Computed values

With r2SCAN meta-GGA, we obtain for the (110) surface of K2PuCl6 (C2/m) (17.6 Å film) a magnetic moment of 0.44 μB/atom.

With vdW-DF2, we obtain for monoclinic Ru2Ir3Co2 (#12) a magnetic moment of 0.38 μB/atom.